Computed values

[PET-OMAD-S (machine-learned potential)] TaV in Cmmm, (100) surface, 6.4 Å film: surface energy = 2.74 J m-2
[PET-MAD-S 1.6 (machine-learned potential)] hcp ruthenium metal(10-10) slab, film thickness 14.1 Å: surface energy = 3.04 J m-2
[SevenNet-0 (machine-learned potential)] MnP-type nickel monosilicide(100) slab, film thickness 15.3 Å: surface energy = 1.68 J m-2
[PET-OMat-S+D3(BJ) (machine-learned potential)] sodium iodide(110) slab in Fm-3m, film thickness 6.8 Å: surface energy = 0.34 J m-2
[PET-OMat-S (machine-learned potential)] TiNiSi4(11-20) slab in R-3m, film thickness 9.1 Å: surface energy = 1.42 J m-2
[PET-OMAD-S (machine-learned potential)] PtIr(11-20) slab in R-3m, film thickness 6.9 Å: surface energy = 2.60 J m-2
[AM05] B20 manganese silicide(001) slab in P213, film thickness 6.7 Å (remark: doubtful: it includes the strain energy of another functional's geometry): surface energy = 2.65 J m-2
[SevenNet-l3i5 (machine-learned potential)] In5N4As(100) slab in Imm2, film thickness 7.3 Å: surface energy = 0.78 J m-2
[LAK] GaBP2(11-20) slab in R3m, film thickness 7.1 Å (remark: doubtful: it includes the strain energy of another functional's geometry): surface energy = 0.68 J m-2
[PBE] AgLiCl2(10-10) slab in R-3m, film thickness 5.4 Å (remark: doubtful: it includes the strain energy of another functional's geometry): surface energy = 0.25 J m-2
[PBE] ordered Hf0.5Zr0.5O2(010) slab in Cmmm, film thickness 10.4 Å: surface energy = 1.05 J m-2
[WC] W2MoSi6(100) slab in C2/m, film thickness 3.9 Å (remark: doubtful: it includes the strain energy of another functional's geometry): surface energy = 2.44 J m-2
[PET-OMat-S (machine-learned potential)] PtNiSi2(010) slab in Pmc21, film thickness 11.6 Å: surface energy = 1.83 J m-2
[PBEsol] L12 Fe3Pt(111) slab in Pm-3m, film thickness 8.6 Å (remark: doubtful: it includes the strain energy of another functional's geometry): surface energy = 2.28 J m-2
[r2SCAN] Cu3Ti-type Cu3Sn(100) slab, film thickness 6.4 Å (remark: doubtful: it includes the strain energy of another functional's geometry): surface energy = 0.99 J m-2
[LDA] C11b tungsten silicide(110) slab, film thickness 13.6 Å (remark: doubtful: it includes the strain energy of another functional's geometry): surface energy = 2.73 J m-2
[r2SCAN+SOC] Heusler TiRu2Al in Fm-3m, (110) surface, 8.5 Å film (remark: doubtful: it includes the strain energy of another functional's geometry): surface energy = 2.50 J m-2
[MACE-MPA-0 (machine-learned potential)] NaAlGe(100) slab in P4/nmm, film thickness 4.2 Å: surface energy = 0.61 J m-2
[PBE] ordered Sc0.5In0.5N(11-20) slab in R-3m, film thickness 6.5 Å (remark: doubtful: it includes the strain energy of another functional's geometry): surface energy = 1.94 J m-2
[MACE-MPA-0+D3(BJ) (machine-learned potential)] orthorhombic lithium magnesium nitride(001) slab, film thickness 5.0 Å: surface energy = 2.22 J m-2
[WC] B2 PdCu in Pm-3m, (110) surface, 6.4 Å film (remark: doubtful: it includes the strain energy of another functional's geometry): surface energy = 1.74 J m-2
[PBEsol] tantalum mononitride(10-10) slab in P63/mmc, film thickness 10.2 Å: surface energy = 2.55 J m-2
[PBE+U] ordered SrHf0.5Ti0.5O3(100) slab in I4/m, film thickness 5.6 Å (remark: doubtful: it includes the strain energy of another functional's geometry): surface energy = 1.07 J m-2
[PBE] LaNiAlSb(100) slab in Pmn21, film thickness 8.5 Å: surface energy = 0.79 J m-2